First-principles data

When a single W adatom on Al(111) with Zn in a quarter of its top layer is calculated with DFT (PBEsol) (remark: the same calculation in r2SCAN+rVV10 missed its lab check on metal adatoms; the adatom is metastable, as it's lower once it enters or rearranges the surface; the adatom is partly embedded, or the surface buckles under it; functionals disagree on its spin; the added element's arrangement is assumed), the adsorption energy from the free atom (negative if bound) is -5.105 eV. When a single Rh adatom on 0.25 ML S/Rh(111) is calculated with DFT (PBEsol) (remark: the same calculation in r2SCAN+rVV10 missed its lab check on metal adatoms; the added element's arrangement is assumed), the adsorption energy from the free atom (negative if bound) is -5.698 eV. When an isolated Pt adatom on Cu(110) is calculated with r2SCAN+rVV10 (remark: this method missed its lab check on metal adatoms), the adsorption energy from the free atom (negative if bound) is -5.841 eV. We ran DFT (PBEsol) on the W monomer on Ta(110) with a quarter of the first-layer atoms replaced by Bi (remark: the same calculation in r2SCAN+rVV10 missed its lab check on metal adatoms; the adatom is metastable, as it's lower once it enters or rearranges the surface; probably depends on the cell's size; the added element's arrangement is assumed) and found that its adsorption energy from the free atom (negative if bound) is -6.378 eV. When one iridium atom adsorbed on the bare (001) face of β-phase Mo₂N is calculated with r2SCAN+rVV10 (remark: this method missed its lab check on metal adatoms; a lower site may have been missed; the adatom is metastable, as it's lower once it enters or rearranges the surface; the slab's magnetism may be an artefact), the adsorption energy from the free atom (negative if bound) is -6.415 eV. When a single Ru adatom on I-covered Co(0001) (θ_I = 0.25 ML) is calculated with RPBE (remark: the same calculation in r2SCAN+rVV10 missed its lab check on metal adatoms; the added element's arrangement is assumed), the adsorption energy from the free atom (negative if bound) is -4.233 eV. When the Co monomer on Mo(110) with a quarter of the first-layer atoms replaced by Pt is calculated with RPBE (remark: the same calculation in r2SCAN+rVV10 missed its lab check on metal adatoms; functionals disagree on its spin; the added element's arrangement is assumed), the adsorption energy from the free atom (negative if bound) is -3.890 eV. When a single Ta adatom on V(110) is calculated with RPBE (remark: the same calculation in r2SCAN+rVV10 missed its lab check on metal adatoms; the program warned about an electronic state; the slab's magnetism may be an artefact), the adsorption energy from the free atom (negative if bound) is -6.053 eV. When an isolated Fe adatom on Ru(101̄0) is calculated with DFT (PBEsol) (remark: the same calculation in r2SCAN+rVV10 missed its lab check on metal adatoms), the adsorption energy from the free atom (negative if bound) is -5.259 eV. We ran RPBE on an isolated Sb adatom on Au(111) (remark: not checked against measurements) and found that its adsorption energy from the free atom (negative if bound) is -2.652 eV. When a single Ru adatom on O-covered Ir(111) (θ_O = 0.25 ML) is calculated with DFT (PBEsol) (remark: the same calculation in r2SCAN+rVV10 missed its lab check on metal adatoms; the adatom is metastable, as it's lower once it enters or rearranges the surface; the added element's arrangement is assumed), the adsorption energy from the free atom (negative if bound) is -6.431 eV. When an isolated Mn adatom on Ag(111) under 3% biaxial compressive strain is calculated with RPBE (remark: the same calculation in r2SCAN+rVV10 missed its lab check on metal adatoms), the adsorption energy from the free atom (negative if bound) is -1.306 eV. We ran rev-vdW-DF2 on a single Ga adatom on θ-TaN(0001), with a full layer of NH in the places of the next N (remark: the same calculation in r2SCAN+rVV10 missed its lab check on metal adatoms; an idealized termination) and found that its adsorption energy from the free atom (negative if bound) is -2.288 eV. When a single N adatom on bare anatase TiO2(101) is calculated with HSE06+D3(BJ)//r2SCAN+rVV10 (remark: not checked against measurements), the adsorption energy from the free atom (negative if bound) is -2.092 eV. We ran r2SCAN+rVV10 on a single Ta adatom supported on a MoSe₂ monolayer sheet (remark: this method missed its lab check on metal adatoms; the adatom is metastable, as it's lower once it enters or rearranges the surface) and found that its adsorption energy from the free atom (negative if bound) is -2.504 eV. When an isolated Pt adatom on a 1T-PtSe₂ monolayer is calculated with HSE06+D3(BJ)//r2SCAN+rVV10 (remark: the same calculation in r2SCAN+rVV10 missed its lab check on metal adatoms), the adsorption energy from the free atom (negative if bound) is -2.910 eV.